{"compound": "Ca2V3O8", "space_group": "P6_3, no. 173", "method": "r2SCAN+U", "total magnetic moment per atom [Bohr magnetons per atom]": 0.00}